First-principles data

DD-PBE0 on HSE06 geometries run on monoclinic ZrO2 (P21/c), Nb on Zr's site next to interstitial H, charge +1, spin 1/2, about C1 symmetry, nucleus: Zr with 7 O at 2.05 to 2.26 Å, 3.41 Å from the atom with the most spin (remark: hardly checked against measurements for such a metal; the isotropic part is numerically unsure by about 3 MHz; the isotropic part lacks core polarization) finished: isotropic ⁹¹Zr hyperfine coupling a = -11.1 MHz
PBEsol on HSE06 geometries run on HfZrO₄ (Pc), La-Y pair (La_Hf–Y_Hf), polar orthorhombic phase, Hf and Zr in alternate (001) planes, charge -1, spin 1/2, about C1 symmetry, nucleus: Zr with 7 O at 2.03 to 2.28 Å, 2.07 Å from the atom with the most spin (remark: this charge is never the stable one; the isotropic part is numerically unsure by about 3 MHz; the isotropic part lacks core polarization) finished: isotropic ⁹¹Zr hyperfine coupling a = 10.6 MHz